Simulation summary

crystal; symmetry; case; functional; remark; result
ordered W0.5Mo0.5O3; Pmn2_1, #31; -; HSE06 hybrid DFT; -; theoretical Eg^dir 3.64 eV
La3Fe2Si2Se; I4/mmm, #139; -; r2SCAN meta-GGA; -; "theoretical density 5.85 g/cm3; energy above the convex hull of competing phases 115 meV per atom; E_coh 5.00 eV per atom; DOS at EF 0.80 per eV per atom"
Rb2Yb5Si12; P-4m2; -; r²SCAN+rVV10; -; average volume per atom 23 Å³/atom
CsCl-type TiOs; -; (110) slab; r2SCAN meta-GGA; on (110), nearest to Os and Ti; r2SCAN dissociative adsorption energy of N2 (adjacent fragments) -1.88 eV
YBi2O4I; P4/mmm; -; HSE06 hybrid DFT; -; theoretical Eg^dir 2.81 eV
Si host + 3 B + 1 Ga − 3 Si (q = −1, config. 843798); -; -; PBEsol; -; energy relative to the initial configuration -0.95 eV
Cs2PdPt2S4; Fmmm, #69; -; r²SCAN+rVV10; -; average volume per atom 26 Å³/atom
ordered AlSe0.5S0.5; P2/m, #10; -; HSE06 hybrid DFT; -; theoretical Eg^dir 2.63 eV
K2SiCl6; Fm-3m, #225; -; r²SCAN+rVV10; -; magnetic moment per atom 0.0 Bohr magnetons per atom
NiBe4Al; F-43m; -; BEEF-vdW; -; magnetic moment per atom 0.0 Bohr magnetons per atom
lithium yttrium iodide (Li3YI6); C2/m, #12; -; r²SCAN+rVV10; -; "theoretical density 4.37 g/cm3; energy above the convex hull of competing phases 16 meV per atom; E_coh 3.23 eV per atom"
RbSnI2Cl; Pnma, #62; -; HSE06 hybrid DFT; -; theoretical energy band gap 1.5 eV
Ga3InPAs3 on GaAs at −0.4% strain, cation first; -; -; HSE06 with PBE spin-orbit shift and PBE potential alignment; positive if it keeps its carrier in the second material; CBM offset -0.124 eV
Li3SrAlS4; I222, #23; -; r²SCAN+rVV10; -; theoretical energy band gap 4.0 eV
HfNI; Pmmn; -; DD-r²SCANH with spin-orbit coupling; -; theoretical energy band gap 3.1 eV
TiC–HfO2–SiO2 heterostructure with 2.5 nm of HfO2, 0.7 nm of SiO2, an oxygen plane hosting 2 N and a contact plane hosting 4 Ga; -; -; PBEsol interface line-up with HSE06 oxide band edges; -; effective work function φ_eff 4.59 eV
A15 Mo3Be; -; (211) slab; r2SCAN meta-GGA; -; WF 4.1 eV
BeCN2; Pbcm, #57; -; r²SCAN+rVV10; -; formation energy -0.6 eV per atom
CaH2S2; P-3m1, #164; -; r2SCAN meta-GGA; -; formation energy -1.1 eV per atom
rock-salt YSe; Fm-3m; (100) surface; r²SCAN+rVV10; -; surface energy σ 0.6 J m⁻²
OsPtBe2; Fm-3m, #225; -; r2SCAN meta-GGA; -; "theoretical density 15.18 g/cm3; energy above the convex hull of competing phases 158 meV per atom; E_coh 5.71 eV per atom; DOS at EF 0.65 per eV per atom"
4H-SiC crystal grown in hydrogen (10^0 bar, 1500 °C, anion share 1) with B incorporated at 10^18.5 cm⁻³; -; -; r²SCAN; "hydrogen from H2 or its compound with the anion, whichever gives it the lower chemical potential; in holes, at the solubility limit"; log10 of the doping limit in cm⁻³ 18.01
KNaSc2O4; R-3m, #166; -; r2SCAN meta-GGA; -; "theoretical density 3.55 g/cm3; energy above the convex hull of competing phases 2 meV per atom; E_coh 5.74 eV per atom"
four-coordinate O with Ti and Mg neighbors in Y2O3 (Δμ(O) = −4 eV); -; -; r²SCAN (Freysoldt); Fermi level 2 eV below the conduction edge; defect formation energy 1.17 eV
SrCa2Pt; Pnma, #62; -; r2SCAN meta-GGA; -; average volume per atom 32 Å³/atom
layer of Pt3Sn on the (111) face of platinum (strain +1.5%, temperature 150 °C); -; -; RPBE energies in a Boltzmann average over cells with 0 to 3 CO; -; adsorbed CO coverage 0.25 ML
thoreaulite (SnTa2O6); -; -; r2SCAN meta-GGA; -; formation energy -2.7 eV per atom
BaZn2O3; Pna2_1, #33; -; r2SCAN meta-GGA; -; formation energy -2.0 eV per atom
double perovskite Ba2CoWO6; -; neutral O monovacancy; r²SCAN+U; -; vacancy-induced Δμ_tot 2 Bohr magnetons
ThTe2I2; C2/m, #12; -; vdW-DF3-opt2; -; magnetic moment per atom 0.0 Bohr magnetons per atom
MoC metal gate on 2.4 nm of HfO2 over 0.7 nm of SiO2 with 1 aluminum atom(s) in the capping plane and with 3 oxygen-plane and 4 contact-plane sites vacant; -; -; PBE; -; "threshold voltage Vth 0.684 V; decimal logarithm of the gate-oxide leakage current density -9.32 A/cm²; areal carrier density in the channel 0.397 10¹²/cm²; effective work function φ_eff 4.90 eV; interface separation work (W_sep) 7.35 J m⁻²"
GaP with 10^17 beryllium dopant atoms per cubic centimetre, synthesized at 900 °C with the anion share set to 0.5; -; -; r²SCAN; in holes, at the solubility limit; log10 of the doping limit in cm⁻³ 20.13